Simulation summary

Within SevenNet-l3i5 (machine-learned potential), Y6CoO12 [No. 148] (keeping the Sc6CoO12 lattice) (remark: without LO-TO splitting) is found to have a top optical phonon of 673 cm-1.

Within r²SCAN+D3(BJ), NbCdI4 [No. 12] is found to have a lattice constant a of 14.98 Å, a lattice constant b of 3.894 Å, a lattice constant c of 7.762 Å, a density of 5.842 g/cm³, a mean distance to the nearest neighbour of 2.859 Å and a β of the conventional cell of 116.5 °.

Within r²SCAN50, magnesium carbodiimide [No. 194] is found to have a theoretical smallest direct gap of 8.353 eV.

tetragonal lead(II) titanate ((110) plane strained biaxially by +3%) was studied in r²SCAN, where its energy relative to the unstrained cell equals 12.51 meV/atom and its mean in-plane stress, positive in tension equals 5.213 GPa.

In4BSb5 [No. 160] was studied in r²SCAN, where its volume equals 32 Å³/atom.

Within PBEsol, MgHg2Pb2S5 [Imm2] is found to have a theoretical band gap of 0.8 eV.

NiPbO3 [No. 148] was studied in PBEsol, where its lowest optical phonon at the zone centre (negative if imaginary) equals 85.22 cm⁻¹.

Within r²SCAN, Ag2ZnSiS4 [No. 31] is found to have a hole mass (harmonic mean over directions) of 1.034 m_e.